Calculated properties

compound; symmetry; case; method; remark; result
WMo3N4; P-6m2; neutral Mo-on-W antisite, 32-atom cell; PBE; -; "average outward movement of the atoms coordinating the defect site 0.016 Å; maximum atomic displacement in the host lattice 0.016 Å"
HfTiSi2 (010); P21/m; 3.7-Å-thick slab; LDA; -; surface energy per unit area 2.26 J/m²
Pb3SSeTe; P3m1; antimony on the tellurium site (SbTe), 1 out of 4; rev-vdW-DF2; doubtful; ΔE_sub 1.46 eV
WMoAl10; P312; neutral tungsten antisite on the aluminum site (WAl) (site 5 of 5), relative to the pure elements, supercell of 36 atoms; LDA; doubtful: it includes the strain energy of another functional's geometry; defect formation energy 1.12 eV
PdNiSi2; P4mm; (110) surface, 9.1 Å film; PBEsol; -; surface energy per unit area 1.01 J/m²
Pt2SSe3; P3m1; -; PBE+D3(BJ); -; "lattice constant a 3.724 Å; unit cell dimension c 9.513 Å; D_calc 9.579 g/cc; ⟨d_NN⟩ 2.490 Å; mean nearest-neighbour (NN) distance of selenium for a coordination number of 3 2.512 Å"
Sc2InN3; Immm; -; PET-OMat-S (machine-learned potential); -; mean atomic volume 12.0 Å^3/atom
CdNi2Br6; C2/m; nanosheet, 2-layer; LDA; -; magnetic moment 0.44 μB per atom
CaZn3O4 (010); Amm2; 11.8-Å-thick slab; PBEsol; -; VBM depth below vacuum 5.37 eV
NbC (niobium(IV) carbide); I4/mmm; neutral niobium monovacancy (VNb), 32-atom supercell at -0.8% (001) epitaxial strain; PBEsol; -; "average outward movement of the atoms coordinating the defect site 0.005 Å; maximum atomic displacement in the host lattice 0.057 Å"
BaSi2; P6/mmm; (11-20) surface, 12.3 Å film; PBEsol; -; workfunction 3.09 eV
GeBi2Te4; R3m; nanosheet, 1-layer; rev-vdW-DF2; -; "⟨d_NN⟩ 3.028 Å; thickness excluding van der Waals radii 11.32 Å; lattice constant a 4.307 Å"